Calculated properties

Q: What does ωB97X-D3(BJ) give for gaseous Nb(SiCl3)(CH3)3Cl?
A: The μ is 3.77 D.

Q: What does ωB97X-D3(BJ) give for gaseous Ga(CH3CH2O)F2?
A: The μ is 2.64 D.

Task: estimate the ωB97X-D3(BJ) result for gaseous WBrF4.
Answer: μ 0.29 D

Task: estimate the ωB97X-D3(BJ) result for gaseous NiBrCl.
Answer: μ 0.29 D